gallium antimonide in F-43m, uniaxial deformation normal to the (100) planes, Poisson effect suppressed
functional: r²SCAN
interatomic distance of the most elongated Ga-Sb neighbor pair at 33% strain in tension: 2.978 Å
interatomic distance of the most elongated Ga-Sb neighbor pair at 36% strain in tension: 3.009 Å
interatomic distance of the most elongated Ga-Sb neighbor pair at 39% strain in tension: 3.041 Å
interatomic distance of the most elongated Ga-Sb neighbor pair at 42% strain in tension: 3.074 Å